DFT results

the aqueous cleavage of the Si-Si bond of SiH2(OH)-SiH2CH3 (a cluster model of carbon-doped silicon) by water (microsolvated by 3 additional waters, in pure water, direct adduct-free channel) was studied in r2SCAN-D4/SMD//B3LYP-D4 (remark: this method missed its lab check), where its Gibbs energy of the reactant complex relative to the separated reactants (25 °C) equals 11.2 kJ/mol, its Gibbs energy of the transition state relative to the separated reactants (Si-O forms, Si-Si breaks and 4 H transfers, 25 °C) equals 126.8 kJ/mol and its Gibbs energy of the product complex relative to the separated reactants (25 °C) equals -86.4 kJ/mol.